PBEsol predicts that HfIrRhNi (Pmmm, #47) (remark: without LO-TO splitting) has a highest zone-center phonon frequency of 223 cm⁻¹.

r2SCAN gives Y4Au3Li (P4/mmm, #123) ((001) in-plane biaxial strain of -1.2%) a lattice constant a of 3.585 Å, a lattice constant c of 14.59 Å, a density of 8.440 g/cm³, a mean distance to the nearest neighbour of 3.070 Å, a shortest distance from Li to its first shell of neighbours of 3.226 Å and a longest distance from Li to its first shell of neighbours of 3.621 Å.

r2SCAN predicts that Na2ScSbTe4 (P2/m) has a mean distance from the Te site to its 6 nearest neighbours of 3.130 Å.

r²SCAN+SOC gives TiIrGeSi (P4mm, #99) (with the lattice vectors of RuIrGeSi) a calculated band gap of 0.00 eV.